Simulation summary

Compound  Case  Functional  Remark  Result
the reaction CH3CH(CH3)NCH* → CH3C(CH3)NCH* + H* on Ni/Si-terminated NiSi(010) (axes b < a < c)  -  RPBE//rev-vdW-DF2  not checked against measurements  reaction energy E_rxn, non-interacting separate adsorbates 0.53 eV
the reaction Hf(CH3O)(MeCp)2(NH)* → Hf(CH3OH)(MeCp)2N* on Hf/N-terminated HfN(100)  -  r2SCAN+rVV10//rev-vdW-DF2  this method puts whole depositions too far uphill  reaction energy E_rxn, non-interacting separate adsorbates 1.94 eV
amorphous Si3N4 with 4.3 NH2 and 4.3 NH per nm²  etch step (*N)SiF3 + HF(g) + HF(g) → *NH + HF(g) + SiF4(g) (HF breaking the last Si-N back bond, with a second HF as the proton's relay; once the site has reacted with 2 HF), at the Si that starts bonded to F at 1.57, F at 1.58, F at 1.59 and N at 1.68 Å, whose 1.68 Å bond breaks, 1.16 nm² cell  RPBE//r2SCAN+rVV10  not checked against measurements; its edge-sharing tetrahedra may be unusually reactive; one patch of a glass that a learned potential made; one site of one small amorphous model; the by-product is still bonded; the reference surface relaxed to a lower form; the surface is metastable, as it has a lower form  reaction energy from separated reactants to adsorbed products -0.56 eV
surface reaction NH3* → NH2* + H* over Ru(0001) at a Me-amd coverage of 3.1 per nm²  1.59 nm² cell, Me-amd: N,N'-dimethylacetamidinate  RPBE//rev-vdW-DF2  not checked against measurements  reaction energy E_rxn, non-interacting separate adsorbates -0.53 eV
*Ni(CO)3 → *Ni(CO)2 + *CO on the Al-terminated (100) facet of NiAl  -  r2SCAN+rVV10//rev-vdW-DF2  this method puts whole depositions too far uphill  reaction energy E_rxn, non-interacting separate adsorbates -1.73 eV
dissociation of adsorbed SiHCl3 into adsorbed SiHCl2 and adsorbed Cl on the Si-terminated (011) surface of PtSi (b < a < c setting) precovered with 5.1 F per nm²  periodic surface cell of 1.58 square nanometres  r2SCAN+rVV10//rev-vdW-DF2  not checked against measurements; the surface itself rearranges; the layer rearranges into a higher form than its reference, and a lower one may exist  reaction energy E_rxn, non-interacting separate adsorbates 0.08 eV
reaction Al(C2H5)3* + ZrF4* → Al(C2H5)3F* + ZrF3* on Al-terminated D023-ZrAl3(110)  -  RPBE//rev-vdW-DF2  this method puts whole depositions too far uphill  reaction energy E_rxn, non-interacting separate adsorbates 0.19 eV
HfF4(100)  ligand transfer F* + BCl3 → Cl* + BFCl2, which hands Cl to a top Hf atom (originally bonded to 6 F; already with 2 Cl in place of as many F), 1.52 nm² cell  ωB97M-V//r2SCAN+rVV10  not checked against measurements; other bonds change too  ΔE_r from isolated reactants to desorbed products 0.09 eV; reaction energy from the separated reactants to the adsorbed products, before desorption -0.62 eV; energy to desorb the gaseous product 0.71 eV
amorphous Si2N2O  reaction Si-N + CH3OH → Si-OCH3 + H-N of one molecule with one Si-N bond, mean over 3 typical bonds  r2SCAN on r2SCAN+rVV10 geometries  the same calculation in r2SCAN+rVV10 missed its lab check on reaction energies; a learned potential made the glass; at some sites the attacked bond doesn't fully break  energy change on reaction, starting from the free gas and the gas-free glass (negative when favoured) 2.63 eV
H-containing amorphous SiOCN (11 at.% H, simulated as Si40O40N18C10H14)  reaction Si-C + HCl → Si-Cl + H-C of one molecule with one Si-C bond, at one 1.98 Å bond picked for a low product, with the attacked Si bonded to 2 O, 1 N and 1 C, and the leaving C to 2 H and 2 Si at angles of 97°, 109° and 140° to the bond  rev-vdW-DF2 on r2SCAN+rVV10 geometries  the same calculation in r2SCAN+rVV10 missed its lab check on reaction energies; the glass is a bond-switching model  energy change on reaction, starting from the free gas and the gas-free glass (negative when favoured) -2.26 eV
a-MgSiO3  reaction Mg-O + HCl → Mg-Cl + H-O of one molecule with one Mg-O bond, one scissile bond of 3.71 Å picked for a low-energy TS, attacked Mg centre bearing 5 O, departing O bearing 2 Si and 1 Mg at 66°, 116° and 143° to the scissile bond  r2SCAN on r2SCAN+rVV10 geometries  the same calculation in r2SCAN+rVV10 missed its lab check on reaction energies; a learned potential made the glass; other bonds change too; the search is unsure in glasses with a metal; the molecule falls apart with no barrier; the attacked bond doesn't fully break; counted from a lower form of the glass  energy change on reaction, starting from the free gas and the gas-free glass (negative when favoured) -0.52 eV
W(110) clean surface  reaction NMe2* → NMe* + CH3* (ligand's decomposition on a metal; following HNMe2 → NMe2* + H), 1.13 nm² simulation cell  RPBE//r2SCAN+rVV10  not checked against measurements  reaction energy (negative = exothermic) -1.26 eV; reaction energy to the product, at the best site found -1.45 eV